DFT results

We ran B3LYP-D4/C-PCM with no outer waters on aqueous [In(H3SiO4)2(H2O)5]⁺ (pentagonal bipyramidal, singlet, ligand bound by 2 O, protonated at O ×6; ligand, in any protonation state: silicate) and found that its highest normal-mode frequency (harmonic) is 3827 cm-1. We ran B3LYP-D4/C-PCM with no outer waters on aqueous [PtCl2(OH)2]²⁻ (square planar, singlet) and found that its highest normal-mode frequency (harmonic) is 3770 cm-1.